Simulation summary

We ran HSE06 on the nitrogen-hydrogen pair (N_O–H_i) in monoclinic zirconia (charge +1, spin 1/2, on the O site with 3 Zr at a mean 2.09 Å, about C1 symmetry, nucleus: Zr with 6 O at 2.10 to 2.22 Å, 1 N at 2.22 Å and 1 H at 2.38 Å, 2.22 Å from the atom with the most spin) (remark: this charge is never the stable one; the isotropic part is numerically unsure by about 3 MHz; the isotropic part lacks core polarization) and found that its isotropic hyperfine parameter a for zirconium-91 is 4.24 MHz.